crystal & space group & method & remark & mixing enthalpy with respect to Pmn21 PtSbSe and Pmn21 PtBiSe [meV atom⁻¹] \\
\hline
monoclinic BiPt$_4$Sb$_3$Se$_4$ & Cm, no. 8 & DFT-LDA & doubtful: it includes the strain energy of another functional's geometry & -1.954 \\